Ti5GeSb3 [P63/mcm]
functional: DFT-PBEsol
ρ: 7.16 g/cm³
formation energy with respect to competing phases: -19 meV per atom
total DOS at the Fermi energy: 0.60 per eV per atom

AuHfIn [P63mc]
functional: DFT-r2SCAN
ρ: 13.10 g/cm³
formation energy with respect to competing phases: 98 meV per atom
energy of cohesion: 4.49 eV per atom
total DOS at the Fermi energy: 0.20 per eV per atom

MgRuSn [Cmcm]
functional: DFT-r2SCAN
ρ: 7.70 g/cm³
energy of cohesion: 3.92 eV per atom
total DOS at the Fermi energy: 0.422 per eV per atom

W2B3 [P-3m1]
functional: DFT-r2SCAN
ρ: 12.95 g/cm³
formation energy with respect to competing phases: 67 meV per atom
energy of cohesion: 7.21 eV per atom
total DOS at the Fermi energy: 0.25 per eV per atom

C5Hf6Hg4 [C2/m]
functional: DFT-r2SCAN
ρ: 12.97 g/cm³
energy of cohesion: 5.98 eV per atom
total DOS at the Fermi energy: 0.157 per eV per atom

Hg2In8SnSe3S13 [R3m]
functional: r2SCAN+rVV10
ρ: 5.44 g/cm³
formation energy with respect to competing phases: 6 meV per atom

Au2PdRb2 [Cmce]
functional: r2SCAN+rVV10
ρ: 8.11 g/cm³
formation energy with respect to competing phases: -25 meV per atom
energy of cohesion: 2.98 eV per atom
total DOS at the Fermi energy: 0.23 per eV per atom

N2NaTa [R-3m]
functional: r2SCAN+rVV10
ρ: 8.18 g/cm³
formation energy with respect to competing phases: -174 meV per atom
energy of cohesion: 5.93 eV per atom

CuMg14CdO16 [Pmmm]
functional: r2SCAN+U
ρ: 4.17 g/cm³
formation energy with respect to competing phases: 37 meV per atom

Ge2S6Sc7 [Fm-3m]
functional: DFT-r2SCAN
ρ: 3.65 g/cm³
formation energy with respect to competing phases: -20 meV per atom
energy of cohesion: 5.47 eV per atom
total DOS at the Fermi energy: 0.17 per eV per atom

As13Ho14Si4 [P-3m1]
functional: DFT-r2SCAN
ρ: 7.80 g/cm³
formation energy with respect to competing phases: 35 meV per atom
total DOS at the Fermi energy: 0.12 per eV per atom

Bi2In13Se21 [R-3]
functional: DFT-r2SCAN
ρ: 5.46 g/cm³
formation energy with respect to competing phases: 49 meV per atom
energy of cohesion: 3.08 eV per atom
total DOS at the Fermi energy: 0.17 per eV per atom

In2K4Pt [P-3m1]
functional: r2SCAN+rVV10
ρ: 2.84 g/cm³
formation energy with respect to competing phases: 52 meV per atom
energy of cohesion: 2.36 eV per atom
total DOS at the Fermi energy: 0.58 per eV per atom

Cu7Sn6 [R32]
functional: DFT-r2SCAN
ρ: 8.30 g/cm³
formation energy with respect to competing phases: 19 meV per atom
energy of cohesion: 3.58 eV per atom
total DOS at the Fermi energy: 0.30 per eV per atom

Nb3Cd [P4/nmm]
functional: DFT-r2SCAN
ρ: 8.63 g/cm³
formation energy with respect to competing phases: 79 meV per atom
energy of cohesion: 5.01 eV per atom
total DOS at the Fermi energy: 0.82 per eV per atom

Ca4Cl2Sb2Se3 [R-3m]
functional: optB86b-vdW
ρ: 3.79 g/cm³
formation energy with respect to competing phases: 34 meV per atom

L12 LuPt3 [Pm-3m]
functional: DFT-r2SCAN
ρ: 18.98 g/cm³
formation energy with respect to competing phases: -173 meV per atom
energy of cohesion: 6.46 eV per atom
total DOS at the Fermi energy: 0.74 per eV per atom

Ge2Tc4Zr [R-3m]
functional: DFT-r2SCAN
ρ: 9.32 g/cm³
formation energy with respect to competing phases: 219 meV per atom
energy of cohesion: 5.67 eV per atom
total DOS at the Fermi energy: 0.78 per eV per atom

C2KN4Sr2 [P3m1]
functional: r2SCAN+rVV10
ρ: 2.44 g/cm³
formation energy with respect to competing phases: 144 meV per atom
energy of cohesion: 5.14 eV per atom
total DOS at the Fermi energy: 0.10 per eV per atom

Ba2C4Pd [I4/mmm]
functional: DFT-r2SCAN
ρ: 4.54 g/cm³
formation energy with respect to competing phases: 91 meV per atom
energy of cohesion: 5.70 eV per atom

BNZr4 [C2/m]
functional: DFT-r2SCAN
ρ: 6.42 g/cm³
formation energy with respect to competing phases: 80 meV per atom
energy of cohesion: 6.50 eV per atom
total DOS at the Fermi energy: 0.67 per eV per atom

Ge15Se2 [P-3m1]
functional: r2SCAN+rVV10
ρ: 5.27 g/cm³
formation energy with respect to competing phases: 34 meV per atom
energy of cohesion: 3.92 eV per atom

N2NbTi [R-3m]
functional: DFT-PBEsol
ρ: 7.08 g/cm³
total DOS at the Fermi energy: 0.41 per eV per atom

Dy9F11H4O15Y6 [Cm]
functional: DFT-r2SCAN
ρ: 7.02 g/cm³
formation energy with respect to competing phases: 11 meV per atom